Al1 Mo2 in P3̄m1, #164, neutral missing aluminum atom, 27 atoms/cell
functional: r2SCAN+SOC
density of states within about 0.4 eV of the Fermi level: 0.497 states/eV per atom

Ca3 Sn1 in P6₃/m, #176, (101̄1) surface plane, film thickness 12.4 Å
functional: r2SCAN meta-GGA
density of states within about 0.2 eV of the Fermi level: 0.544 states/eV per atom

Co1 Nb1 Si2 Ti1 in C2/m, #12
functional: r2SCAN meta-GGA
mean distance from Ti to its 16 nearest neighbours: 2.883 Å

Li2PbSnS2Se2 in C2, As substituting for S, 1 in 8
functional: DFT (PBEsol)
substitution energy: 2.24 eV

Ge1 Pd1 Y2 in P2₁/m, #11, (100) surface plane, film thickness 10.8 Å
functional: DFT-LDA
remark: doubtful: it includes the strain energy of another functional's geometry
surface energy: 1.04 J/m²

Mo6 Nb1 in R3̄, #148, neutral molybdenum antisite on the niobium site, 35-atom cell, Nb-rich growth conditions
functional: r2SCAN+D3(BJ)-ATM
formation energy: 0.31 eV

NbTe5 in Cmcm, sheet, 1 layer
functional: DFT-LDA
work function: 4.38 eV

Ag1 Cs3 F4 in Immm, #71, (100) surface plane, film thickness 8.1 Å
functional: HSE06 hybrid DFT
ionization energy: 4.38 eV